crystal, symmetry, system, functional, remark, result
Y4GeBi2, I-42d, -, r2SCAN+rVV10, "metallic, and in good metals electrons carry most of the heat", bulk over shear modulus 1.93; longitudinal sound speed 3.93 km/s; transverse sound speed 2.18 km/s; mean sound speed 2.42 km/s; Debye temperature 238 K; minimum lattice thermal conductivity 0.50 W/(m K)
KLiSnSe2, C2/m, 119Sn Mössbauer spectrum, r2SCAN+rVV10, -, isomer shift against CaSnO3 or SnO2 (Sn) 2.86 mm/s; quadrupole splitting (Sn) 1.31 mm/s; field gradient Vzz (Sn) -15.5 ×10²¹ V/m²; field gradient's asymmetry (Sn) 0.33
MgZr4Pd, "P4/mmm, no. 123", -, r2SCAN, -, interband ε2 (0.5 eV) 59; interband ε2 (0.75 eV) 42; interband ε2 (1 eV) 39; interband ε2 (1.25 eV) 34; interband ε2 (1.5 eV) 34; interband ε2 (2 eV) 25
Er7C2NI12, "P-1, no. 2", -, r2SCAN+rVV10, -, mean Bader basin volume (Er) 15.9 Å³; mean Bader basin volume (C) 15.0 Å³; mean Bader basin volume (N) 13.9 Å³; mean Bader basin volume (I) 47.5 Å³
ZrRuRhZn, "Pmmm, no. 47", -, r2SCAN, -, permittivity at 633 nm (ε1) 16; permittivity at 633 nm (ε2) 17
Ba3Mg2In, "Cmmm, no. 65", -, r2SCAN, -, interband ε2 (0.5 eV) 64; interband ε2 (0.75 eV) 31; interband ε2 (1 eV) 20; interband ε2 (1.25 eV) 15; interband ε2 (1.5 eV) 16; interband ε2 (2 eV) 12
La3IrPt, "C2/m, no. 12", -, r2SCAN, -, mean Bader charge (La) 1.27 e; mean Bader charge (Ir) -1.98 e; mean Bader charge (Pt) -1.84 e
Y2PtAgGa4, "Amm2, no. 38", -, r2SCAN, -, mean Bader charge (Y) 1.67 e; mean Bader charge (Pt) -1.60 e; mean Bader charge (Ag) -0.91 e; mean Bader charge (Ga) -0.21 e
Mg3Rh5, Cmmm, -, r2SCAN, -, bulk modulus 153 GPa
Zr2TaGe2, "P4/mbm, no. 127", -, r2SCAN, -, theoretical band gap 0.00 eV
C5H10BrN3O, "P-1, no. 2", -, r2SCAN+rVV10, -, nearest neighbours (H–O) 0.97 Å; nearest neighbours (H–N) 1.01 Å; nearest neighbours (C–H) 1.08 Å; nearest neighbours (C–N) 1.34 Å; nearest neighbours (H–Br) 2.38 Å
BaCuAlGe2, "I-4m2, no. 119", -, r2SCAN, -, interband ε2 (3 eV) 16; interband ε2 (5 eV) 8.0